Calculations on the reaction O-H* + O-Al(iBu)2* → (O)2Al(iBu)* + isobutane (later ligand exchange; following O-H* + Al(iBu)3 → O-Al(iBu)2* + isobutane; the grafted Al is bonded to one O and one OH of the surface) on hydroxylated α-Al2O3(0001) with 15.3 bridging OH per nm² (1.37 nm² supercell) with transition-state theory on rev-vdW-DF2//r2SCAN+rVV10 (remark: r2SCAN+rVV10 missed its lab check on barriers) yield a lg(k/s⁻¹) for passage through the transition state at 100 °C of 4.7, a lg(k/s⁻¹) for passage through the transition state at 200 °C of 6.5, a lg(k/s⁻¹) for passage through the transition state at 300 °C of 7.7 and a lg(k/s⁻¹) for passage through the transition state at 400 °C of 8.5.